Calculated properties

1. Pb4SSeTe2 (Pm): LDA (remark: doubtful) average electron effective mass 0.28 m0
2. LiGeNO (R3m): PBEsol average electron effective mass 0.28 m0
3. ordered WSe1.25Te0.75 (P3m1): BEEF-vdW average electron effective mass 0.48 m0
4. Mg3PI3 (Pm): LDA average electron effective mass 0.22 m0
5. MgYCuAsP (Cm): HSE06 (remark: doubtful) average electron effective mass 0.45 m0
6. ZrHf2S6 (Cm): AM05 average electron effective mass 0.57 m0
7. LiKO (P4/nmm): HSE06 average electron effective mass 0.52 m0
8. Sc2Hf2O7 (C2/m): BLYP average electron effective mass 1.91 m0
9. Mg2AgGaTe4 (I-42m): TM average electron effective mass 0.16 m0
10. Ag2Lu2Ba2SeS5 (Cm): PBEsol average electron effective mass 0.42 m0
11. ZnIn2HfO6 (R3): r²SCAN+D3(BJ) average electron effective mass 0.30 m0
12. Lu2RbCsO4 (P-6m2): N12 average electron effective mass 0.51 m0